Calculations on monoclinic Ca$_{8}$AuSn$_{2}$ (C2/m) with DFT-r2SCAN yield a plasma frequency of 1.99 eV, a rms Fermi velocity of 3.54 ×10⁵ m/s, a resistivity times mean free path of 46.8 ×10⁻¹⁶ Ω m², a lowest plasma frequency of 1.63 eV, a highest plasma frequency of 2.17 eV and a resistivity times mean free path along best axis of 40.1 ×10⁻¹⁶ Ω m². Calculations on KBaAmWO6 (F-43m) with DFT-r2SCAN yield a formation energy of -2.79 eV per atom. Calculations on rhombohedral HgMnS$_{2}$ (R$\bar{3}$m) with DFT-r2SCAN yield a magnetic moment of 0.00 μB per atom. With DFT-r2SCAN, we obtain for tetragonal La$_{2}$FePdN (P4/mmm) an elastic constant (C11) of 160 GPa, an elastic constant (C12) of 62.8 GPa, an elastic constant (C13) of 44.3 GPa, an elastic constant (C33) of 230 GPa, an elastic constant (C44) of 25.9 GPa and an elastic constant (C66) of 34.7 GPa. With DFT-r2SCAN, we obtain for monoclinic Y$_{3}$Ir$_{2}$Ge$_{4}$ (C2/m) an absorption of a small sphere in water (400 to 700 nm) of 14 μm²/μm³ and an absorption of a small sphere in water (700 to 1350 nm) of 6.0 μm²/μm³. With DFT-r2SCAN, we obtain for Ni2In-type CaF$_{2}$ (remark: elastically unstable) a density of 3.60 g/cm³. Experimentally, CaF2 (fluorite, Fm-3m) has a density of 3.2 g/cm³ (specific gravity). With DFT-r2SCAN, we obtain for tetragonal Fr$_{3}$InGa$_{8}$ (I$\bar{4}$m2) a volume of 28.2 Å³ per atom. Calculations on monoclinic CaAgGa (C2/m) with DFT-r2SCAN yield a width of hyperbolic range of 0.00 eV and a mean interband ε2 from 800 to 2500 nm of 32. Calculations on trigonal Ba$_{3}$LaHf$_{2}$O$_{9}$ (P$\bar{3}$m1) with DFT-r2SCAN yield a volume of 16.2 Å³ per atom. With DFT-r2SCAN, we obtain for trigonal AgPtAsO$_{6}$ (P$\bar{3}$1c) a log moment slope with log volume of -5.43 and a hydrostatic bulk modulus of 107 GPa. With DFT-r2SCAN, we obtain for orthorhombic SrAu$_{3}$Sn$_{3}$ (Pmmn) a resistivity times mean free path along worst axis of 30.9 ×10⁻¹⁶ Ω m². Calculations on rhombohedral La$_{2}$Pd$_{6}$As (R$\bar{3}$m) with DFT-r2SCAN yield a states at the Fermi level per eV per atom of its element (La 5d) of 0.61, a states at the Fermi level per eV per atom of its element (La 4f) of 0.071, a states at the Fermi level per eV per atom of its element (Pd 4d) of 0.34, a states at the Fermi level per eV per atom of its element (As 4s) of 0.096 and a states at the Fermi level per eV per atom of its element (As 4p) of 0.62. With DFT-r2SCAN, we obtain for IrGeAs (P21/c) a colour CIELAB (L*) of 72, a colour CIELAB (a*) of 0.00, a colour CIELAB (b*) of -2 and a colour CIELAB (C*) of 2. Calculations on Rb2LiHgBr5 (Cmc21) with r²SCAN+rVV10 yield a volume of 31.9 Å³ per atom. With DFT-r2SCAN, we obtain for rhombohedral YFeCo$_{2}$ (R$\bar{3}$m) a states at the Fermi level per eV per atom of its element (Y 4d) of 0.38, a states at the Fermi level per eV per atom of its element (Fe 3d) of 0.35 and a states at the Fermi level per eV per atom of its element (Co 3d) of 0.71. With DFT-r2SCAN, we obtain for tetragonal Mg$_{5}$ZnGa (P4/mmm) an interband ε2 (0.5 eV) of 76, an interband ε2 (0.75 eV) of 39, an interband ε2 (1 eV) of 26, an interband ε2 (1.25 eV) of 36, an interband ε2 (1.5 eV) of 34 and an interband ε2 (2 eV) of 17.